First-principles data

Formula & Space group & Case & Functional & Remark & Result \\
\hline
MgNiO$_2$ & Pmmm & -4.5% uniaxial deformation along [001] & rigid-ion Morse (force field) & - & highest Gamma-point phonon wavenumber of the calculated cell 742.4 cm-1; strain-induced change in total energy 19.32 meV atom⁻¹; tension-positive uniaxial stress -15.99 GPa \\
Cd2SeTe & P-4m2 & - & LDA & - & cell volume per atom 29.7 Å3/atom \\
BCuPt$_2$ & Imma & - & PBEsol & - & transverse wave speed c$_T$ in a polycrystalline solid 1.468 km/s; elastic Debye temperature θ$_D$ 214.1 K \\
B$_2$C$_8$HgP$_8$ & P$\bar{3}$m1 & - & r²SCAN+D3(BJ) & - & lowest optical phonon frequency at Γ (imaginary shown as negative) -50.62 cm-1 \\
F$_5$PdRb$_2$ & P4/mmm & at 5 GPa & PBEsol & - & N(E) within ~0.2 eV of E$_F$ 0.063 states/eV per atom \\
KLaRbTe$_4$Y & P2/m & +0.8% (001) biaxial strain & SOGGA & without LO-TO splitting & top zone-centre optical mode 163 cm-1 \\
Ga$_3$InPSb$_3$ & P3m1 & - & PBEsol & - & lowest optical phonon frequency at Γ (imaginary shown as negative) 29.36 cm-1 \\
AuCaCu$_4$ & F$\bar{4}$3m & - & r2SCAN & - & N(E) within ~0.2 eV of E$_F$ 0.460 states/eV per atom; unscreened plasma energy averaged over polarisation directions 5.249 eV; orientation-averaged ρλ product 12.11 10⁻¹⁶ Ω m² \\
In2Ga3N5 & Imm2 & - & PBEsol & - & orientationally averaged effective hole mass (harmonic average) 0.909 m₀; Voigt–Reuss–Hill shear modulus 79.02 GPa; isotropic Young's modulus in the Voigt–Reuss–Hill (VRH) scheme 203.8 GPa; Poisson's ratio ν$_H$ in the Hill approximation 0.290; Vickers hardness (empirical model) 11.93 GPa \\
GaN$_3$Sc$_2$ & Immm & under biaxial strain of +2.4% in the (001) plane, other dimensions fixed & SG4 & - & strain-induced change in total energy 18.61 meV atom⁻¹; average in-plane stress (tensile positive) 11.37 GPa \\
GePb$_2$Sn & Pmm2 & - & r2SCAN & - & formation energy per atom 0.17 eV atom⁻¹ \\
WMo2S2Se4 & Cm & - & rVV10 & - & formation energy per atom -0.68 eV atom⁻¹ \\